DFT results

Q: What does r2SCAN+rVV10 give for MoO2Cl2 adsorbed on a full inhibitor layer of (dimethylamino)trimethylsilane (bound by SiMe3(NMe2) → SiC5H14N* + ½ H2; 1.9 per nm²), less one molecule per cell, on bare TaN(100), cubic phase, distorted (1.54 nm² supercell) (remark: a better pose may have been missed; its electronic state is in doubt; the ideal slab's distortion is peculiar to this cell)?
A: The shortest distance from the molecule's Cl to the surface's Ta is 2.42 angstrom, the shortest distance from the molecule's O to the surface's Ta is 1.88 angstrom, the elevation of the precursor's Mo above the highest non-hydrogen atom of the undisturbed layer is -2.9 angstrom and the net Bader charge of the adsorbed molecule is -1.92 e.